DFT results

Compound; Space group; observed; Method; Result
α-arsenic triselenide; -; band gap 1.85 eV; HSE06; calculated band gap 2.1 eV
CrF7Mo; P-1; -; r2SCAN+U+rVV10; ΔE_f -2.8 eV/atom